Simulation summary

- single V atom adsorbed on monolayer MoS2: DFT-PBEsol (remark: the same calculation in r2SCAN+rVV10 missed its lab check on barriers) lowest hopping diffusion barrier 0.788 eV
- single ruthenium adatom on a bare MgO(100) surface: r2SCAN+rVV10 (remark: this method missed its lab check on barriers; assumes that the spin changes freely along the path) lowest hopping diffusion barrier 0.307 eV
- one molybdenum adatom on a 1×1 commensurate rhodium overlayer two atomic layers thick on Ru(0001): r2SCAN+rVV10 (remark: not checked against measurements; the slab's magnetism may be an artefact; the added element's arrangement is assumed) lowest hopping diffusion barrier 0.505 eV
- adsorbed Mo monomer on N-modified Cu(100) (¼ ML N): DFT-PBEsol (remark: not checked against measurements; the adatom is metastable, as it's lower once it enters or rearranges the surface; the added element's arrangement is assumed) lowest hopping diffusion barrier 1.393 eV
- single Mo atom adsorbed on Ta(110) at a biaxial strain of −3%: DFT-PBEsol (remark: not checked against measurements) lowest hopping diffusion barrier 0.582 eV
- one Cu adatom on a bare (010)-oriented NiSi surface (Pnma cell with its shortest axis along b): RPBE (remark: the same calculation in r2SCAN+rVV10 missed its lab check on barriers; the adatom is metastable, as it's lower once it enters or rearranges the surface; the thin slab distorts; the surface is metastable, as it has a lower form) lowest hopping diffusion barrier 0.391 eV, E_d (hopping, second easiest direction) 1.097 eV
- cobalt adatom on titanium (0001): RPBE (remark: the same calculation in r2SCAN+rVV10 missed its lab check on barriers; functionals disagree on its spin) lowest hopping diffusion barrier 0.222 eV
- single copper atom supported on bare m-HfO2(-111): rev-vdW-DF2 (remark: the same calculation in r2SCAN+rVV10 missed its lab check on barriers) lowest hopping diffusion barrier 0.565 eV